r2SCAN gives interstitial As in zinc-blende GaP (F-43m) (remark: the spin is unsure; a lower state may be missing; the guest may have taken a host atom's site) a unpaired electrons (charge +2) of 1, a unpaired electrons (charge +1) of 0.0 and a local moment on the As atom (charge +2, in its PAW sphere) of 0.04 μB. r2SCAN predicts that P incorporated on the Al sublattice (P_Al) in ordered Sc0.125Al0.875N (Cm) (chemically ordered alloy, 2a site, 4 N neighbors, mean bond length 1.91 Å) has a unpaired electrons (charge +2) of 0.0, a unpaired electrons (charge 0) of 0.0, a unpaired electrons (charge -1) of 1, a unpaired electrons (charge -2) of 0.0, a unpaired electrons (charge -4) of 0.0 and a local moment on the P atom (charge -1, in its PAW sphere) of 0.29 μB. r2SCAN predicts that Nb incorporated on the Bi sublattice (Nb_Bi) in Aurivillius-phase SBT (Cmc21) (remark: the spin is unsure) has a unpaired electrons (charge +2) of 0.0 and a unpaired electrons (charge +1) of 1. r2SCAN gives a Ti interstitial (Ti_i) in carbon (C) (Fd-3m) (remark: the spin is unsure; a lower state may be missing) a unpaired electrons (charge +2) of 0.0, a unpaired electrons (charge +1) of 1, a unpaired electrons (charge 0) of 0.0, a unpaired electrons (charge -1) of 1, a unpaired electrons (charge -2) of 0.0 and a local moment on the Ti atom (charge +1, in its PAW sphere) of 0.25 μB. r2SCAN predicts that interstitial Mo in HfO2 (P42/nmc) (remark: the spin is unsure; a lower state may be missing) has a unpaired electrons (charge 0) of 0.0. r2SCAN predicts that B incorporated on the O sublattice (B_O) in sapphire (aluminum oxide) has a unpaired electrons (charge -2) of 1, a unpaired electrons (charge -3) of 0.0, a local moment on the B atom (charge +2, in its PAW sphere) of 0.35 μB, a local moment on the B atom (charge 0, in its PAW sphere) of 0.36 μB and a local moment on the B atom (charge -2, in its PAW sphere) of 0.32 μB. r2SCAN predicts that Cu on Sc's site in cubic Sc2O3 (Ia-3) (on the 8a site with 6 O neighbours at a mean 2.12 Å) (remark: the spin is unsure) has a unpaired electrons (charge +2) of 0.0, a unpaired electrons (charge +1) of 1, a unpaired electrons (charge 0) of 2, a unpaired electrons (charge -1) of 1, a unpaired electrons (charge -2) of 0.0 and a local moment on the Cu atom (charge +1, in its PAW sphere) of 0.45 μB. r2SCAN gives Pb incorporated on the C sublattice (Pb_C) in zincblende silicon carbide (remark: the spin is unsure) a unpaired electrons (charge +1) of 1, a unpaired electrons (charge 0) of 0.0 and a local moment on the Pb atom (charge +1, in its PAW sphere) of 0.22 μB. r2SCAN predicts that a Mo interstitial (Mo_i) in disilicon dinitride oxide (Si2ON2) (Cmc21) (remark: the spin is unsure; a lower state may be missing) has a unpaired electrons (charge -3) of 1, a local moment on the Mo atom (charge +3, in its PAW sphere) of 2.62 μB, a local moment on the Mo atom (charge +2, in its PAW sphere) of 3.36 μB, a local moment on the Mo atom (charge +1, in its PAW sphere) of 4.03 μB, a local moment on the Mo atom (charge 0, in its PAW sphere) of 1.70 μB and a local moment on the Mo atom (charge -1, in its PAW sphere) of 0.92 μB. r2SCAN gives Mo incorporated on the B sublattice (Mo_B) in zincblende boron phosphide (F-43m) (remark: the spin is unsure) a unpaired electrons (charge +1) of 2, a unpaired electrons (charge 0) of 1, a unpaired electrons (charge -1) of 0.0, a local moment on the Mo atom (charge +1, in its PAW sphere) of 1.56 μB and a local moment on the Mo atom (charge 0, in its PAW sphere) of 0.77 μB. r2SCAN predicts that Mo on Sr's site in cubic SrTiO3 (Pm-3m) (remark: the spin is unsure) has a unpaired electrons (charge +4) of 0.0, a unpaired electrons (charge +3) of 1, a unpaired electrons (charge +2) of 2, a local moment on the Mo atom (charge +3, in its PAW sphere) of 0.87 μB and a local moment on the Mo atom (charge +2, in its PAW sphere) of 1.69 μB. r2SCAN gives a F interstitial (F_i) in LiNbO3-type lithium tantalate (remark: the spin is unsure; a lower state may be missing; the guest may have taken a host atom's site) a unpaired electrons (charge +3) of 0.0, a unpaired electrons (charge +2) of 1, a unpaired electrons (charge +1) of 0.0 and a local moment on the F atom (charge +2, in its PAW sphere) of 0.00 μB. r2SCAN+rVV10 gives a Zn interstitial (Zn_i) in wurtzite cadmium sulphide (remark: a lower state may be missing) a unpaired electrons (charge +2) of 0.0, a unpaired electrons (charge +1) of 1 and a unpaired electrons (charge 0) of 0.0. r2SCAN predicts that In on Hf's site in HfSiO4 (I41/amd) has a unpaired electrons (charge 0) of 1 and a unpaired electrons (charge -1) of 0.0. r2SCAN gives a Mn interstitial (Mn_i) in wurtzite gallium(III) nitride (remark: a lower state may be missing) a unpaired electrons (charge +3) of 4, a unpaired electrons (charge +2) of 5, a unpaired electrons (charge +1) of 4, a unpaired electrons (charge 0) of 3, a local moment on the Mn atom (charge +3, in its PAW sphere) of 3.48 μB and a local moment on the Mn atom (charge +2, in its PAW sphere) of 4.09 μB. r2SCAN predicts that Sc on Ca's site in CaF2 (Fm-3m) has a unpaired electrons (charge +1) of 0.0, a unpaired electrons (charge 0) of 1, a unpaired electrons (charge -2) of 1, a local moment on the Sc atom (charge 0, in its PAW sphere) of 0.81 μB and a local moment on the Sc atom (charge -2, in its PAW sphere) of 0.56 μB.